Calculated properties

[EAM (force field)] Pt2NiCu3 intermetallic (Cm, monoclinic), ε_biax = -3% in the (001) plane: average volume per atom = 11.7 Å³ per atom
[LDA] sodium gold sulfide NaAu3S2 (Fd-3m, cubic) (remark: without LO-TO splitting): highest Γ-point phonon frequency = 332 cm-1
[GGA-PBEsol] TiNb2CN2 (P3m1), +1.2% uniaxial strain along [11-20]: average volume per atom = 10.3 Å³ per atom
[SevenNet-l3i5 (machine-learned potential)] GeSi3O8 (P2/m): formation enthalpy = -2.34 eV per atom
[GGA-PBEsol] BiTe (Fm-3m): length of lattice vector a = 6.395 Å, density ρ = 8.548 g cm⁻³, average nearest-neighbour interatomic distance = 3.198 Å; vs observed: a = 6.47 Å (halite, 298 K); BiTe (tsumoite, hexagonal, P-3m1): density 8.16 g/cm³
[GGA-PBE] Co2ZnSn intermetallic (P4/mmm, tetragonal), magnetic ordering: ferromagnetic: density of states N(E) averaged over approximately EF ± 0.4 eV = 0.722 states/eV per atom, spin polarization around the Fermi energy = -0.46 %, largest local spin magnetic moment μ_spin = 0.317 μB
[r²SCAN] B-alpha CsSnI3, -1.2% [111] uniaxial strain: length of lattice vector a = 6.237 Å, density ρ = 4.330 g cm⁻³, average nearest-neighbour interatomic distance = 3.372 Å, shortest center-to-vertex distance in the Cs coordination polyhedron = 4.386 Å, d_max from Cs to its first coordination shell = 4.434 Å, average strain perpendicular to the loading direction = 0.445 %; vs observed: unstrained CsSnI3 (α, cubic perovskite, Pm-3m): a = 6.219 Å (high-temperature phase, stable above 426 K)
[GGA-PBE] TaNbMoP3 (P-6): density of states N(E) averaged over approximately EF ± 0.2 eV = 0.424 states/eV per atom